Task: estimate the HSE06 on r2SCAN geometries result for an O atom (bonded to 3 In; 1.95 Å from the defect) at interstitial H (charge +1; as a hydroxyl; nearest metals In at 2.7 Å, In at 2.8 Å, Zn at 2.8 Å, In at 2.9 Å and In at 3.1 Å) in amorphous In-Zn oxide (In:Zn = 2:1) (remark: such values missed their lab check; a learned potential made the glass).
Answer: C_Q(¹⁷O) 3.05 MHz

Q: What does DD-PBE0 on HSE06 geometries give for a Cu–S defect pair (Cu_Zn–S_O) in wurtzite zinc(II) oxide (space group P63mc) (charge +1, spin 1, about Cs symmetry)?
A: The total spin population on the Cu atoms is 0.88 electrons, the total spin population on the O atoms is 0.68 electrons, the total spin population on the S atoms is 0.38 electrons and the total spin population on the Zn atoms is 0.06 electrons.